We ran DFT (PBEsol) on the point defect Li_Pd (8-fold site) in Sr2CaPd3Sb4 in C222, no. 21 (1 in 9) and found that its substitution energy E_sub is -0.18 eV.

We ran DFT (PBEsol) on the point defect Hf_Ti (next to 1 Ru) in Ti4TaRu in C2/m, no. 12 (1 in 24) and found that its substitution energy E_sub is 0.40 eV.

When the point defect Zr_Ta (site 2 of 2) in SrTa4O11 in P6322, no. 182 (1 in 8) is calculated with DFT (PBEsol) (remark: doubtful), the substitution energy E_sub is 1.23 eV.

When the (11-20) surface of NiAgCu3 in R3m (5.2 Å film) is calculated with r2SCAN+rVV10, the magnetization M is 0.13 μB/atom.

We ran r2SCAN meta-GGA on Li2MgSnSe4 in Pc, no. 7 and found that its harmonic average of the effective mass of holes over crystal directions is 0.644 m₀.

We ran r2SCAN meta-GGA on the point defect V_Ge⁰ (3-fold site) in Ca3Pt2Rh2Ge4 in Immm, no. 71 (33-atom cell) and found that its density of states within about 0.4 eV of the Fermi energy is 0.384 states/eV per atom.

We ran r2SCAN meta-GGA on the Na2PdH4 (100) surface in I4/mmm, no. 139 (13.1 Å film) and found that its theoretical Eg^dir is 2.591 eV.

When a neutral O vacancy in Ba2YbReO6 in Fm-3m (40-atom cell, from the pure elements) is calculated with SevenNet-0 (machine-learned potential), the energy of formation is 4.85 eV.